{"formula": "Y2Ti2O5S2", "sg": "I4/mmm", "case": "(101) surface, 11.1 Å thick film", "xc": "DFT (PBEsol)", "E_vac − E_CBM [eV]": 3.85}
{"formula": "Mn2ZnO6", "sg": "P-31m", "case": "(11-20) surface, 9.6 Å thick film", "xc": "HSE06 hybrid DFT", "remark": "doubtful", "E_vac − E_CBM [eV]": 6.77}
{"formula": "Sc2Te3", "sg": "R-3c", "case": "(10-11) surface, 8.9 Å thick film", "xc": "DFT-LDA", "E_vac − E_CBM [eV]": 4.62}
{"formula": "BaCaCdPAs", "sg": "Cmc21", "case": "(100) surface, 8.7 Å thick film", "xc": "HSE06 hybrid DFT", "E_vac − E_CBM [eV]": 2.66}
{"formula": "AgBiSTe", "sg": "P4/nmm", "case": "(100) surface, 9.4 Å thick film", "xc": "DFT (PBEsol)", "E_vac − E_CBM [eV]": 4.58}
{"formula": "GaTaO4", "sg": "Pna21", "case": "(010) surface, 9.3 Å thick film", "xc": "r2SCAN meta-GGA", "E_vac − E_CBM [eV]": 4.53}
{"formula": "RaAg2SiSe4", "sg": "I222", "case": "(100) surface, 10.3 Å thick film", "xc": "r2SCAN meta-GGA", "remark": "doubtful: the cells may differ in a second way, such as a distortion that only some of them made, so their differences needn't come from the stated change", "E_vac − E_CBM [eV]": 3.81}
{"formula": "Ce2N2Se", "sg": "P-3m1", "case": "(10-11) surface, 15.1 Å thick film", "xc": "r2SCAN+D3(BJ)-ATM", "E_vac − E_CBM [eV]": 1.68}
{"formula": "RbNaCdO2", "case": "(001) film, about 7 Å thick (on the ordered crystal's own axes), with Tl for the outermost Rb", "xc": "HLE17", "E_vac − E_CBM [eV]": 2.69}
{"formula": "zircon-type ScVO4", "sg": "I41/amd", "case": "(110) surface, 4.8 Å film", "xc": "r2SCAN+D3(BJ)-ATM", "E_vac − E_CBM [eV]": 4.90}
{"formula": "HgGaSbTe", "sg": "R3m", "case": "(11-20) surface, 6.6 Å thick film", "xc": "N12-SX", "E_vac − E_CBM [eV]": 4.17}
{"formula": "K2CuVSe4", "sg": "Fddd", "case": "(100) surface, 4.2 Å thick film", "xc": "HISS", "E_vac − E_CBM [eV]": 3.52}
{"formula": "PtS2", "sg": "R-3m", "case": "2D sheet, 1L", "xc": "HSE06+D3", "E_vac − E_CBM [eV]": 4.25}
{"formula": "Zn2CdTe3", "sg": "Cmc21", "case": "(100) surface, 6.6 Å thick film", "xc": "HSE06 hybrid DFT", "E_vac − E_CBM [eV]": 3.14}
{"formula": "LaBiO3", "sg": "Pnma", "case": "(100) surface, 12.9 Å thick film", "xc": "BEEF-vdW", "E_vac − E_CBM [eV]": 3.19}
{"formula": "Cs4RhO4", "sg": "C2/m", "case": "(010) surface, 13.2 Å thick film", "xc": "AM05", "E_vac − E_CBM [eV]": 2.47}
{"formula": "Ti2N2S", "sg": "Cmc21", "case": "(010) surface, 8.9 Å film", "xc": "r2SCAN meta-GGA", "E_vac − E_CBM [eV]": 3.90}
{"formula": "Mg2AgGaSe4", "sg": "I-42m", "case": "(100) surface, 14.9 Å thick film", "xc": "r2SCAN meta-GGA", "E_vac − E_CBM [eV]": 4.73}
{"formula": "Hg3SSe2", "sg": "Cmc21", "case": "(100) surface, 12.8 Å thick film", "xc": "HLE17", "E_vac − E_CBM [eV]": 5.94}
{"formula": "Pb3SSeTe", "sg": "P21/m", "case": "(110) surface, 7.7 Å thick film", "xc": "r2SCAN meta-GGA", "E_vac − E_CBM [eV]": 3.43}
{"formula": "Bi5SbSe3Te6", "sg": "Cm", "case": "2D sheet, 2-layer-thick film", "xc": "DFT-LDA", "remark": "doubtful", "E_vac − E_CBM [eV]": 4.88}
{"formula": "ScSe2", "case": "yttrium substituting for scandium (Y_Sc) in a sheet, 1 in every 12 substituted", "xc": "DFT (PBEsol)", "E_vac − E_CBM [eV]": 4.39}
{"formula": "Cs2PdSb2", "sg": "Cmcm", "case": "(010) surface, 7.5 Å thick film", "xc": "r2SCAN meta-GGA", "E_vac − E_CBM [eV]": 1.29}
{"formula": "CdZn2O3", "sg": "I-4m2", "case": "(100) surface, 8.3 Å thick film", "xc": "HISS", "E_vac − E_CBM [eV]": 4.11}
{"formula": "ordered In0.875Ga0.125Se", "case": "neutral vacant selenium site (Va_Se) (site 1 of 4) in a sheet, supercell size: 32 atoms", "xc": "HISS", "remark": "doubtful", "E_vac − E_CBM [eV]": 4.51}
{"formula": "ordered In0.2Ga0.2Al0.6Sb", "sg": "Imm2", "case": "(010) surface, 6.6 Å thick film", "xc": "DFT-LDA", "E_vac − E_CBM [eV]": 4.88}
{"formula": "Sr2Zn3O5", "case": "(010) thin film, thickness ≈ 8 Å, indices referred to the ordered cell, Hg substituted for the outermost Zn", "xc": "vdW-DF3-opt1", "E_vac − E_CBM [eV]": 4.12}
{"formula": "Cs2KRhF6", "sg": "Fm-3m", "case": "(110) surface, 9.6 Å film", "xc": "HSE06 hybrid DFT", "E_vac − E_CBM [eV]": 1.81}
{"formula": "Cu2HfSe3", "sg": "P21/m", "case": "2D sheet, 1L", "xc": "vdW-DF-C09", "E_vac − E_CBM [eV]": 4.51}
{"formula": "CaZn2Bi2", "sg": "P-3m1", "case": "(10-11) surface, 10.4 Å thick film", "xc": "r2SCAN+SOC", "E_vac − E_CBM [eV]": 3.56}
{"formula": "Ag2SnSe3", "case": "(010) thin film, approximately 13 Å thick, {110} in cubic notation, with tellurium replacing the outermost selenium", "xc": "HSE06 hybrid DFT", "remark": "doubtful", "E_vac − E_CBM [eV]": 4.74}
{"formula": "Sb6S4Se2Te3", "sg": "Cm", "case": "2D sheet, 2-layer-thick film", "xc": "HSE12s", "remark": "doubtful", "E_vac − E_CBM [eV]": 4.32}